First-principles data

formula  symmetry  system  theory  remark  result
Ti3SiO  Cmcm  (110) surface, 11.9 Å film  PBEsol  -  density of states within about 0.2 eV of the Fermi level 0.684 states/eV per atom
In3Pd2Ca2  -  thin film exposing the (110) face, thickness ≈ 8 Å, indices referred to the ordered cell  r2SCAN  -  density of states within about 0.2 eV of the Fermi level 0.470 states/eV per atom
Ga3PtRu2  -  thin film exposing the (010) face, ≈13-Å-thick layer, film plane {110} in the underlying cubic frame, outermost Ru exchanged for Ir  r2SCAN  -  density of states within about 0.2 eV of the Fermi level 0.238 states/eV per atom
GaZnMg  P-6m2, hexagonal  -  HSEsol  -  density of states within about 0.2 eV of the Fermi level 0.285 states/eV per atom; mean Fermi velocity 12.08 10⁵ m/s
AlWO4  Cmmm, orthorhombic  (100) surface, 9.5-Å-thick slab  PBEsol  -  density of states within about 0.2 eV of the Fermi level 0.327 states/eV per atom
Ti6NO2  P-31m  (11-20) surface, 5.1 Å film  PBEsol+U  -  density of states within about 0.2 eV of the Fermi level 1.235 states/eV per atom
Al2PtIrMg4  P-6m2, hexagonal  (11-20) surface, 4.3-Å-thick slab  HSE06  -  density of states within about 0.2 eV of the Fermi level 0.493 states/eV per atom
Ir5WTi6  Cmmm, orthorhombic  (010) surface, 19.3-Å-thick slab  r2SCAN  -  density of states within about 0.2 eV of the Fermi level 0.579 states/eV per atom
Pt2PdNi4  R3m  (11-20) surface, 4.0 Å film  r²SCAN+rVV10  -  density of states within about 0.2 eV of the Fermi level 0.804 states/eV per atom; spin polarisation near the Fermi level -58.65 %; largest spin moment on one atom 1.220 μB
Al3Ag7  P-1, triclinic  (100) surface, 7.8-Å-thick slab  N12  doubtful  density of states within about 0.2 eV of the Fermi level 0.270 states/eV per atom
BaCaZn  I4mm  (100) surface, 13.5 Å film  r2SCAN  -  density of states within about 0.2 eV of the Fermi level 0.988 states/eV per atom
Fe2Co2PtNi  P-3m1  (10-10) surface, 3.5 Å film  HSE06  -  density of states within about 0.2 eV of the Fermi level 0.319 states/eV per atom; spin polarisation near the Fermi level -17.67 %; largest spin moment on one atom 3.358 μB
Sc4InSnC2  P-6m2  (11-20) surface, 5.0 Å film  HSE06  doubtful  density of states within about 0.2 eV of the Fermi level 0.163 states/eV per atom
Ni2Co5  C2/m, monoclinic  -  AM05  -  density of states within about 0.2 eV of the Fermi level 1.053 states/eV per atom; spin polarisation near the Fermi level -70.68 %; largest spin moment on one atom 1.616 μB
Mo5Nb4Ti  P4/mmm, tetragonal  -  r2SCAN  -  density of states within about 0.2 eV of the Fermi level 0.833 states/eV per atom
ZnPtRhTi  I-4m2, tetragonal  (100) surface, 8.0-Å-thick slab  PBEsol  -  density of states within about 0.2 eV of the Fermi level 0.780 states/eV per atom
TiNbMo  P3m1  (11-20) surface, 8.9 Å film  PBEsol  -  density of states within about 0.2 eV of the Fermi level 1.211 states/eV per atom
Hf5CN4  C2/m, monoclinic  -  optB88-vdW  -  density of states within about 0.2 eV of the Fermi level 0.275 states/eV per atom
BeCu  Pm-3m  (110) surface, 3.8 Å film  r2SCAN  doubtful  density of states within about 0.2 eV of the Fermi level 0.421 states/eV per atom
MgV5Ru6  -  (001) film, about 13 Å thick ({110} on the underlying cubic axes)  AM05  -  density of states within about 0.2 eV of the Fermi level 0.875 states/eV per atom
GaHf2C  P63/mmc, hexagonal  -  BEEF-vdW  -  density of states within about 0.2 eV of the Fermi level 0.299 states/eV per atom
AlCu2Co2  R-3m, rhombohedral  (10-11) surface, 6.6-Å-thick slab  HSEsol  -  density of states within about 0.2 eV of the Fermi level 0.240 states/eV per atom; spin polarisation near the Fermi level 8.36 %; largest spin moment on one atom 1.934 μB
AlNbC  P4/nmm, tetragonal  (110) surface, 6.6-Å-thick slab  r²SCAN+rVV10  -  density of states within about 0.2 eV of the Fermi level 0.361 states/eV per atom
ScGeO  P4/nmm  -  PBEsol  -  density of states within about 0.2 eV of the Fermi level 0.194 states/eV per atom
MoTiN  I41md, tetragonal  (110) surface, 7.4-Å-thick slab  r²SCAN+rVV10  -  density of states within about 0.2 eV of the Fermi level 0.783 states/eV per atom
NiIr2Sc3  P4/mmm, tetragonal  (101) surface, 9.0-Å-thick slab  r2SCAN  -  density of states within about 0.2 eV of the Fermi level 0.390 states/eV per atom
GaIn3PSb3  R3m, rhombohedral  -  PBEsol  -  density of states within about 0.2 eV of the Fermi level 0.046 states/eV per atom
TiHfGe  I4/mmm, tetragonal  (001) surface, 22.1-Å-thick slab  r2SCAN  -  density of states within about 0.2 eV of the Fermi level 0.874 states/eV per atom
BaAg2In2  P4/nmm  (100) surface, 9.5 Å film  PBEsol  -  density of states within about 0.2 eV of the Fermi level 0.747 states/eV per atom
Cu4PdPt5  P4/mmm, tetragonal  (110) surface, 3.9-Å-thick slab  r2SCAN  doubtful  density of states within about 0.2 eV of the Fermi level 1.332 states/eV per atom
Sc4AsTe3  I4/mmm, tetragonal  -  PBEsol  -  density of states within about 0.2 eV of the Fermi level 0.517 states/eV per atom; shear modulus (Hill average) 37.29 GPa; Young's modulus (Hill average) 95.51 GPa; elastic constant C11 182.7 GPa; elastic constant C12 22.76 GPa; elastic constant C13 25.43 GPa
Y2ScAg  P4/mmm  (110) surface, 9.9 Å film  HSE06  -  density of states within about 0.2 eV of the Fermi level 0.889 states/eV per atom